First-principles data

compound & space group & system & functional & remark & result \\
\hline
the reaction Ni(PF3)4* → Ni(PF3)3* + PF3* on Al/Ni-terminated NiAl(110) precovered with 4.9 Al(CH3) per nm² & - & 1.64 nm² cell & optB88-vdW//rev-vdW-DF2 & this method puts whole depositions too far uphill & reaction energy (each species adsorbed separately) -0.96 eV \\
reactant complex of the gas-phase reaction Al(CH3CH(CH3)O)(CH3)2 + cyclo[NHSiH2NHSiH2] → Al(cyclo[NSiH2NHSiH2])(CH3)2 + CH3CH(CH3)OH & - & singlet; second reactant: a molecular model of a silazane ring of two Si; surface modeled: silicon nitride & ωB97X-D3(BJ) & - & Al-O distance (bond that the reaction breaks) 1.75 Å; Al-O Mayer bond order (bond that the reaction breaks) 0.94; H-N distance (bond that the reaction breaks) 1.01 Å; H-N Mayer bond order (bond that the reaction breaks) 0.90; Al-N distance (bond that the reaction forms) 2.02 Å; Al-N Mayer bond order (bond that the reaction forms) 0.51 \\
amorphous In-Ga-Zn-O (In:Ga:Zn = 4:2:3) & - & O atom (bonded to 3 In and 1 Zn; 2.93 Å from the defect) at an O vacancy holding one H (charge +1; as H on metal; the missing O was bonded to 3 In and 1 Zn; nearest metals In at 2.1 Å, In at 2.3 Å, Zn at 2.4 Å, In at 2.7 Å and Zn at 3.1 Å) & r²SCAN & such values missed their lab check; a learned potential made the glass & quadrupole coupling C_Q of ¹⁷O 2.47 MHz; field-gradient asymmetry η 0.73 \\
Ti₃B₄ & Immm & - & rev-vdW-DF2 & - & highest phonon frequency, without LO-TO splitting 831 cm-1; zero-point energy 0.088 eV/atom; vibrational entropy at 298 K per mole of formula units 82.1 J/(mol K) \\
HfZrO4 & Pc & Au on Hf's site, polar orthorhombic phase, Hf and Zr in alternate (001) planes, charge -1 & r²SCAN & - & Bader charge of Hf (one atom 4.8 Å from the defect's centre) 2.66 e \\
gas-phase ion-pair formation e⁻ + BCl(NMe3) → BCl⁻ + NMe3⁺ + e⁻ & - & - & PBE0-D3(BJ)//ωB97X-D3(BJ) & not checked against measurements & thermochemical threshold energy at 0 K 8.07 eV \\
Ti(CH₃CH(CH₃)O) adspecies on the Al-terminated (110) surface of Al₃Ti & - & - & optB88-vdW//rev-vdW-DF2 & the same calculation in rev-vdW-DF2 missed its lab check & formation energy (against Ti(s), CH4(g), H2O(g) and H2(g)) 0.60 eV \\
bilayer 3R-WS₂ with stacking sequence AbA-BcB from bottom to top & - & sites lettered from the bottom, anions in capitals, doped by two symmetric gates, carriers at 300 K, atoms held fixed, steps are vacuum above minus below, each extrapolated to the plane midway between the outermost atoms & r2SCAN+rVV10 & this method missed its lab check & electrostatic potential step with 3×10¹³ electrons per cm² -14.2 mV \\
pristine Cu(111) & - & bis(ethylcyclopentadienyl)ruthenium adsorbed on a full inhibitor layer of 1,3-dimethylimidazol-2-ylidene (bound by IMe → C5H7N2* + ½ H2; 3.4 per nm²), 1.48 nm² cell & r2SCAN+rVV10 & - & shortest distance from the molecule's Ru to an inhibitor's H 3.07 Å; height of the precursor's Ru above the undisturbed layer's top heavy atom 2.7 Å; net Bader charge of the adsorbed molecule -0.01 e \\
H-covered Si(001)-2×1, strained by −3.0% in its plane & - & reaction H(g) + H* → H2(g) (abstraction by a radical) at a surface Si atom, 2.22 nm² cell & HSE06-D3(BJ)//r2SCAN+rVV10 with a ωB97M-V cluster correction & r2SCAN+rVV10 missed its lab check on barriers; no saddle was found & overall barrier (largest rise from any state to a later one, desorption included) 0.06 eV \\
wurtzite GaN with 33.3% Ca and 16.7% Ta on the cation sublattice & - & stress-free, one quasi-random Ga24Ca16Ta8N48 cell, uniform polarization reversal through the layered hexagonal structure & PBEsol & the same calculation in r2SCAN+rVV10 missed its lab check; real films switch at far lower fields & intrinsic coercive field from the path's steepest slope (forward) 12.2 MV/cm; intrinsic coercive field from the path's steepest slope (backward) 14.3 MV/cm \\
surface reaction Ir(C₂H₅)(CO)₃_ads → Ir(C₂H₄)(CO)₃_ads + H_ads on IrAl(110), Al/Ir termination & - & - & harmonic transition-state theory on r2SCAN+rVV10//rev-vdW-DF2 & the same calculation in rev-vdW-DF2 missed its lab check on barriers & log10 of the forward rate constant in s⁻¹ (200 °C) 5.6; log10 of the forward rate constant in s⁻¹ (300 °C) 6.7; log10 of the forward rate constant in s⁻¹ (400 °C) 7.6; log10 of the backward rate constant in s⁻¹ (300 °C, per site at unit coverages) 2.7 \\
WBr₅* + SiCl₃* → WBr₄* + SiBrCl₃* on tetragonal WSi₂(112) (Si termination) & - & - & optB88-vdW//rev-vdW-DF2 & the same calculation in rev-vdW-DF2 missed its lab check; further bonds break past the saddle & activation barrier from the separately adsorbed reactants 1.42 eV \\
sublimation Ag2(C10H19N2)2(s) → Ag2(C10H19N2)2(g) (C10H19N2 has SMILES CC(C)(C)N=C1CCC(C)(C)[N-]1) & - & molecular crystal, space group P21/c, 2 formula units per primitive cell & PBE0-D4//rev-vdW-DF2 & the same calculation in rev-vdW-DF2 missed its lab check on differences between like compounds & static sublimation energy (no vibrations) 141.2 kJ/mol; sublimation enthalpy at 298 K (estimated as the static energy minus 2RT) 136.3 kJ/mol; D4 dispersion part of the static sublimation energy 161.1 kJ/mol \\
Si vacancy on Ni/Si-terminated fluorite NiSi2(110) & - & ideal cut & r2SCAN + transition-state theory with r2SCAN vibrations & this method missed its lab check on pure metals' adatoms; this ideal face wouldn't be stable in equilibrium & log10 of the defect's own diffusion coefficient in cm²/s at 300 °C (across [-110]) -11.8 \\
a-SiBCN containing 8 at.% H (Si₂₈B₂₄N₅₄C₈H₁₀ cell) & - & reaction B-C + H2 → B-H + H-C of one molecule with one B-C bond, at one 1.57 Å bond picked as typical, with the attacked B bonded to 2 N and 1 C, and the leaving C to 2 B and 2 Si at angles of 108°, 113° and 114° to the bond & PBE0-D3(BJ) on r2SCAN+rVV10 geometries & the glass is a bond-switching model; this glass's gap and easiest reactions may be those of defects & theoretical gap of the cell at Γ (before the molecule comes) 3.82 eV; theoretical gap of the cell at Γ (with the molecule beside it, before it reacts) 3.85 eV; theoretical gap of the cell at Γ (at the transition state) 4.44 eV; theoretical gap of the cell at Γ (in the product) 4.30 eV \\